{"formula": "O vacancy defect near the interface of an amorphous Al2O3 film with a β-Ga2O3(-201) substrate", "case": "5.0 Å into the amorphous Al2O3 from interface 1, total charge 0, reaction: the O vacancy + H2 → 2 H on its cations", "xc": "HSE06", "remark": "one path at one site in one model; not checked against measurements", "FS energy referenced to the separated reactants, neutral site and gas-phase H2 [eV]": -0.22}
{"formula": "gaseous Nb(NH2)", "case": "name: amidoniobium", "xc": "ωB97M-V//ωB97X-D3(BJ)", "Nb 5s character of the excess-electron orbital in the relaxed anion [%]": 86, "excess-electron orbital weight outside the occupied free-atom shells (relaxed anion) [%]": 10, "rms radius of the added electron's orbital at the anion equilibrium geometry [Å]": 2.9}
{"formula": "clean RuAl(110) with adsorbed WCl5", "case": "coverage 1.00 per nm², reacted: split into WCl3 (on Al and Ru) and 2 × Cl (on Al and Ru), 2 W-Cl bonds opened", "xc": "rev-vdW-DF2", "remark": "the same calculation in r2SCAN+rVV10 missed its lab check; other products may be lower", "reactive adsorption energy E_ads vs. gas-phase adsorbate (more negative = stronger binding) [eV]": -4.86}
{"formula": "low-density amorphous InGaZnO4 (5.53 g/cm³)", "case": "O atom (bonded to 1 In, 1 Ga and 1 Zn; 3.14 Å from the defect) at an O vacancy (charge +2; the missing O was bonded to 3 In and 1 Ga; nearest metals In at 1.7 Å, Ga at 2.5 Å, In at 2.5 Å, In at 2.6 Å and Zn at 3.0 Å)", "xc": "r2SCAN", "remark": "such values missed their lab check; a learned potential made the glass; includes a lasting rearrangement of the glass", "C_Q (e²qQ/h) of ¹⁷O [MHz]": -5.01, "EFG asymmetry parameter η": 0.56}
{"formula": "wurtzite AlN alloyed with Lu at 16.7% of the cation sites", "case": "(0001) film at 0% biaxial strain, one quasi-random Al40Lu8N48 cell", "xc": "r2SCAN", "remark": "the same calculation in HSE06 missed its lab check", "theoretical VBM–CBM gap (counting any defect levels) [eV]": 4.17}
{"formula": "individual Fe atom on free-standing graphene with a pore-6 defect (six atoms of one ring removed), its 6 edge atoms each decorated with a single F", "xc": "RPBE on r2SCAN+rVV10 geometries", "remark": "not checked against measurements; a trap on the path costs more to leave; assumes that the spin changes freely", "cross-layer diffusion barrier starting at the landing site [eV]": 0.65}
{"formula": "dissociation of AlFBr into AlBr and F in the gas phase", "xc": "CCSD(T)//ωB97X-D3(BJ)", "remark": "not checked against measurements", "ΔE_diss(0 K) [eV]": 4.66}
{"formula": "Au3Cd", "sg": "Pm-3m", "case": "r2SCAN structure", "xc": "r2SCAN + spin-orbit coupling + Boltzmann transport with a constant relaxation time", "remark": "the same calculation in r2SCAN missed its lab check on Hall coefficients for a constant mean free path", "normal Hall coefficient at 295 K (low field, negative for n-type conduction) [×10⁻¹⁰ m³/C]": -0.257}
{"formula": "gaseous Ga(acac)3", "case": "name: tris(acetylacetonato)gallium", "xc": "r2SCAN-D4//ωB97X-D3(BJ)", "remark": "not checked against measurements", "vertical ionization potential [eV]": 7.45, "adiabatic ionisation energy [eV]": 7.45, "EA_adiab [eV]": 0.29, "anion vertical electron detachment energy (VEDE) [eV]": 0.70}
{"formula": "Ge dangling bond back-bonded to three Ge atoms near the nitrided GeO2/Ge(001) interface", "case": "0.9 Å into the Ge from interface 2", "xc": "HSE06", "remark": "one site in one model; one charge is only metastable; this method failed its lab check on Si and SiC", "thermodynamic transition level ε(+1/0) relative to the Ge valence band maximum [eV]": -0.34}
{"formula": "gaseous WOF4(OMe2)", "case": "name: (dimethyl ether)tetrafluorooxotungsten", "xc": "B2GP-PLYP-D3(BJ)//ωB97X-D3(BJ)", "remark": "not checked against measurements", "vertical ionization potential [eV]": 11.51, "adiabatic ionisation potential (AIP) for forming the cation as weakly bound fragments [eV]": 10.52, "EA (vertical) [eV]": 1.05, "EA_adiab [eV]": 1.67, "anion vertical electron detachment energy (VEDE) [eV]": 2.29}
{"formula": "TiI4 on F-terminated monoclinic HfO2(-111), 18.3 F per nm²", "case": "coverage 0.76 per nm², intact", "xc": "r2SCAN+rVV10", "remark": "the surface is metastable, as it has a lower form; a bond of the surface opens", "adsorbate net charge from Bader analysis [e]": 0.25, "vacuum level shift upon adsorption [eV]": -0.76}
{"formula": "amorphous SiO2 with 4.1×10¹⁴ OH/cm²", "case": "reaction O-H* + MoCl5 → O-MoCl4* + HCl at a full inhibitor layer of 1,3-diisopropylimidazol-2-ylidene (bound by IiPr + H* → C9H17N2*; 0.7 per nm²), 1.45 nm² cell, gas at 10 Pa", "xc": "transition-state theory on r2SCAN+rVV10", "remark": "not checked against measurements; one patch of a glass that a learned potential made; the slab has a lower form; with estimated vibrations", "k_B T² d ln k_des/dT for the gaseous product at 400 °C [eV]": 0.47, "log10 A (s⁻¹) for desorption of the gaseous product at 400 °C": 14.3, "log10 of the desorption rate constant of the gaseous product in s⁻¹ at 400 °C": 10.8}
{"formula": "wurtzite BeO", "sg": "P63mc", "case": "P on O's site, neutral, 1 unpaired electron, 1e20 defects/cm³, averaged over directions", "xc": "PBEsol (partly with r2SCAN force constants) + T-matrix and Boltzmann transport", "remark": "the same calculation in r2SCAN missed its lab check; leaves out scattering by the defect's spin or reorientation; the change in the bonds probably reaches beyond the atoms calculated; from a small supercell, whose images affect the defect strongly; rough, as an atom is too loosely held to be harmonic", "reduction in lattice thermal conductivity at 300 K [%]": 67, "added lattice thermal resistivity Δ(1/κ_L) at 300 K [m K/kW]": 5.4}
{"formula": "Zr", "sg": "P63/mmc", "case": "I2 stacking fault on (0001), under 3% tensile strain along the plane's normal, counting the work against that constant stress", "xc": "LDA on r2SCAN geometries", "remark": "not checked against measurements", "planar fault energy [mJ/m²]": 190}
{"formula": "amorphous In-Zn oxide (In:Zn = 1:3)", "case": "Zn atom (bonded to 5 O at 1.92 to 2.17 Å), defect-free, quenched sample 3", "xc": "HSE06 on r2SCAN geometries", "remark": "such values missed their lab check; a learned potential made the glass", "electric quadrupole interaction constant C_Q(⁶⁷Zn) [MHz]": -11.5}
{"formula": "hexagonal BN", "case": "Mg at an interstitial site (Mg_i)", "xc": "HSE06", "remark": "a lower state may be missing; the carriers may be the host's own; a further charge may be stable; this method missed its lab check", "highest stable charge q [e]": 2, "lowest stable charge state q [e]": 0.00}
{"formula": "gaseous Si(CH2Ph)(OMe)3⁺", "case": "doublet, cation of: (benzyl)trimethoxysilane", "xc": "ωB97X-D3(BJ)", "zero-point energy [eV]": 6.774}
{"formula": "orthorhombic PdZrSb", "sg": "Pnma, no. 62", "case": "r2SCAN structure, axes b < a < c", "xc": "r2SCAN + Boltzmann transport with a constant mean free path", "remark": "this method missed its lab check", "Hall carrier density at 295 K from the absolute value of the average Hall coefficient [×10²² cm⁻³]": 0.804, "Hall mobility at 295 K divided by the mean free path in nm [cm²/(V s)]": 2.80}
{"formula": "neutral Te atom interacting with a neutral Tl atom in vacuum", "case": "lowest electronic state found", "xc": "scalar-relativistic r2SCAN", "highest occupied molecular orbital energy at a separation of 0.4 Å [eV]": -4.32, "highest occupied molecular orbital energy at a separation of 0.45 Å [eV]": -3.96, "highest occupied molecular orbital energy at a separation of 0.5 Å [eV]": -3.75, "highest occupied molecular orbital energy at a separation of 0.6 Å [eV]": -4.27, "highest occupied molecular orbital energy at a separation of 0.7 Å [eV]": -1.86, "highest occupied molecular orbital energy at a separation of 0.8 Å [eV]": -1.72}
{"formula": "alpha-Al2O3", "sg": "R-3c", "case": "P on O's site, net spin 0 μB at charge +3 and 1 μB at charge +2, in a metastable form at charge +2", "xc": "r2SCAN", "remark": "it has rearranged away from the named sites; one charge is never the lowest (negative U); such values missed their lab check", "energy released on relaxing charge state +3 from the equilibrium geometry of charge state +2 to its own [eV]": 1.49, "Huang–Rhys factor in charge state +3, starting from the geometry of charge state +2": 33, "effective phonon energy ħΩ in charge state +3, along the +3/+2 configuration coordinate [meV]": 38, "energy released on relaxing charge state +2 from the equilibrium geometry of charge state +3 to its own [eV]": 1.95, "Huang–Rhys factor in charge state +2, starting from the geometry of charge state +3": 35, "effective phonon energy ħΩ in charge state +2, along the +3/+2 configuration coordinate [meV]": 50}
{"formula": "gaseous SiMe(NH2)", "case": "name: amido(methyl)silicon", "xc": "PBE0-D3(BJ)//ωB97X-D3(BJ)", "remark": "not checked against measurements", "vertical ionization potential [eV]": 8.20, "adiabatic ionisation energy [eV]": 7.75}
{"formula": "reaction Nb(N(CH3)2)5* → Nb(CH3NCH2)(N(CH3)2)4* + H* on Si-terminated NbSi2(10-12)", "xc": "optB88-vdW//rev-vdW-DF2", "remark": "this method puts whole depositions too far uphill", "reaction energy with each species adsorbed separately [eV]": -0.70}
{"formula": "gas-phase reaction P(NMe2)3 + NH3 → P(NH2)(NMe2)2 + HNMe2", "xc": "transition-state theory on ωB97M(2)//PBE0-D3(BJ)", "remark": "not checked against measurements; the barrier from the reactants' complex may be much higher", "log10 of the rate per molecule in s⁻¹ at a co-reactant partial pressure of 100 Pa and 200 °C": -19.3, "log10 of the rate per molecule in s⁻¹ at a co-reactant partial pressure of 100 Pa and 300 °C": -15.6, "log10 of the rate per molecule in s⁻¹ at a co-reactant partial pressure of 100 Pa and 400 °C": -12.9}